monoclinic Zr8C3N2 (space group C2/m, #12) / the RPA on formation and cohesion (on r2SCAN's orbitals) / cohesive energy E_coh from ACFDT-RPA: 7.14 eV per atom
Sc3AsTe2 (space group R-3m) / the RPA on formation and cohesion (on r2SCAN's orbitals) / cohesive energy E_coh from ACFDT-RPA: 4.58 eV per atom
cubic Ti2C / the RPA on formation and cohesion (on r2SCAN's orbitals) / cohesive energy E_coh from ACFDT-RPA: 6.12 eV per atom
tetragonal ZrMoN (space group P4/nmm, #129) / the RPA on formation and cohesion (on r2SCAN's orbitals) / cohesive energy E_coh from ACFDT-RPA: 6.88 eV per atom
hexagonal Ti6AlSn (space group P-6m2, #187) / the RPA on formation and cohesion (on r2SCAN's orbitals) / cohesive energy E_coh from ACFDT-RPA: 4.57 eV per atom
monoclinic ordered Hf0.5Zr0.5O2 (space group P21/c, #14) / the RPA on formation and cohesion (on r2SCAN's orbitals) / cohesive energy E_coh from ACFDT-RPA: 7.36 eV per atom
epsilon-Ti2N / the RPA on formation and cohesion (on r2SCAN's orbitals) / cohesive energy E_coh from ACFDT-RPA: 5.97 eV per atom
orthorhombic TiIrO4 (space group Cmmm, #65) / the RPA on formation and cohesion (on r2SCAN's orbitals) / cohesive energy E_coh from ACFDT-RPA: 5.54 eV per atom